Calculated properties

- Ga2SeS4 in C2/m: r2SCAN+D3(BJ) (remark: doubtful: the cell and its end members may not have kept one structure) energy of mixing from Ga2Se5 and Ga2S5 in the C2/m structure -66.11 meV/atom